First-principles data

At the HSE06 level, Rh6PdCu in C2/m shows a density of states within about 0.2 eV of the Fermi level of 0.919 states/eV per atom.
At the optB88-vdW level, Mn5Fe2Pt3 in P4/mmm shows a density of states within about 0.2 eV of the Fermi level of 0.770 states/eV per atom, a spin polarisation near the Fermi level of 36.44 % and a largest spin moment on one atom of 3.608 μB.
According to PBEsol, ZrIr7 in Fm-3m has a density of states within about 0.2 eV of the Fermi level of 0.732 states/eV per atom, a shear modulus (Hill average) of 199.8 GPa, a Young's modulus (Hill average) of 501.2 GPa, an elastic constant C11 of 541.6 GPa, an elastic constant C12 of 238.5 GPa and an elastic constant C44 of 240.5 GPa.
At the HSE12s level, NbPd2 in Immm (at 12 GPa) shows a density of states within about 0.2 eV of the Fermi level of 0.463 states/eV per atom and a mean Fermi velocity of 7.055 10⁵ m/s.